DFT results

Task: estimate the PBE+D3(BJ) result for a two-dimensional crystal of skippenite (Bi<sub>2</sub>Se<sub>2</sub>Te) (1L).
Answer: electron affinity 4.7 eV